Simulation summary

PET-OMat-S (machine-learned potential) run on Mg3Y3Zn2Al in No. 189 (remark: doubtful: it relaxed to a cell whose proportions differ from the given one's by over 8%) finished: lowest optical phonon at the zone centre (negative if imaginary) = 101.3 cm⁻¹
EAM (force field) run on Ag5Cu2 in C2/m finished: lowest optical phonon at the zone centre (negative if imaginary) = 67.28 cm⁻¹
GGA-PBEsol run on V3CrAl2C2 in No. 156 finished: lowest optical phonon at the zone centre (negative if imaginary) = 109.6 cm⁻¹
GGA-PBEsol run on SrTiF6 (strontium hexafluorotitanate) in No. 166 finished: lowest optical phonon at the zone centre (negative if imaginary) = -31.46 cm⁻¹
GGA-PBEsol run on CdSnO3 (cadmium metastannate) in No. 11 finished: lowest optical phonon at the zone centre (negative if imaginary) = 51.25 cm⁻¹
PET-OMAD-S (machine-learned potential) run on SnGe4S2Te3 in R3m finished: lowest optical phonon at the zone centre (negative if imaginary) = 36.89 cm⁻¹
SevenNet-l3i5 (machine-learned potential) run on Fe5Ni6Ge in No. 71 finished: lowest optical phonon at the zone centre (negative if imaginary) = 78.96 cm⁻¹
MACE-MPA-0 (machine-learned potential) run on BaPt2Al2 in No. 129 finished: lowest optical phonon at the zone centre (negative if imaginary) = 46.47 cm⁻¹
SevenNet-l3i5 (machine-learned potential) run on HfFeRhAl in No. 216 finished: lowest optical phonon at the zone centre (negative if imaginary) = 127.9 cm⁻¹
PET-MAD-S 1.6 (machine-learned potential) run on half-Heusler HfRhAs in F-43m finished: lowest optical phonon at the zone centre (negative if imaginary) = 172.0 cm⁻¹
GGA-PBEsol run on MnFe8 in No. 139 finished: lowest optical phonon at the zone centre (negative if imaginary) = 152.9 cm⁻¹
GGA-PBEsol run on ZrAu2Ga in No. 225 finished: lowest optical phonon at the zone centre (negative if imaginary) = 88.38 cm⁻¹